{"compound": "Cd4SnTe5 (cadmium tin telluride)", "space_group": "No. 160", "method": "r2SCANh+SOC", "volume [Å³ per atom]": 37.0}
{"compound": "Y3Sc2Al2N7 (yttrium scandium aluminum nitride)", "space_group": "No. 139", "method": "HSE12s", "electron effective mass [electron masses]": 0.27}
{"compound": "Cu-Au-Zn compound Cu3AuZn4", "space_group": "No. 123", "method": "r2SCAN+SOC", "computed band gap [eV]": 0.00}
{"compound": "LaCo2BGe", "space_group": "No. 107", "method": "DFT (PBEsol)", "volume [Å³ per atom]": 14.8}
{"compound": "Si4C3Ge", "space_group": "No. 215", "system": "at 1.5 GPa", "method": "DFT (PBEsol)", "volume [Å³ per atom]": 12.5}
{"compound": "ordered ZrSi0.5Ge0.5O4", "space_group": "No. 119", "method": "r2SCAN+D3(BJ)-ATM", "volume [Å³ per atom]": 11.3}
{"compound": "TiNiCuAl", "space_group": "F-43m", "method": "HSE06 hybrid DFT", "density of states within about 0.2 eV of the Fermi level [states/eV per atom]": 0.316, "mean Fermi velocity [10⁵ m/s]": 4.411}
{"compound": "Ti-Pt compound TiPt3", "space_group": "No. 139", "method": "HSE06 hybrid DFT", "computed band gap [eV]": 0.00}
{"compound": "Mg2Ge2PBi3", "space_group": "C2", "system": "+4.5% shear strain between [001] and [010]", "method": "r2SCAN meta-GGA", "lowest optical phonon at the zone centre (negative if imaginary) [cm⁻¹]": 29.31}
{"compound": "NaCuSe (sodium copper selenide)", "space_group": "No. 63", "system": "at 6 GPa", "method": "DD-PBE0", "computed band gap [eV]": 2.30}
{"compound": "CsK2BiF6 (cesium potassium bismuth fluoride)", "space_group": "No. 146", "system": "at 3 GPa", "method": "DFT (PBEsol)", "volume [Å³ per atom]": 19.3}
{"compound": "Al4NPAs2", "space_group": "No. 115", "method": "DFT-LDA", "computed smallest direct gap [eV]": 0.671}
{"compound": "Sr-Al-Bi compound SrAl2Bi2", "space_group": "No. 194", "method": "DFT (PBEsol)", "volume [Å³ per atom]": 31.6}
{"compound": "Ag2GeSSe2", "space_group": "Cmc21", "method": "PET-OMat-S (machine-learned potential)", "formation energy [eV per atom]": -0.20}
{"compound": "Hf-Rh-Ir-Sn compound HfRhIrSn", "space_group": "No. 216", "method": "r2SCAN meta-GGA", "remark": "without LO-TO splitting", "highest zone-center phonon [cm⁻¹]": 162}
{"compound": "Ga2Al2BSb5", "space_group": "No. 160", "method": "DFT (PBEsol)", "volume [Å³ per atom]": 26.6}